Within MACE-MPA-0 (machine-learned potential), BaNb2O6Pb (space group No. 225) is found to have a bulk modulus B0 of 167 GPa.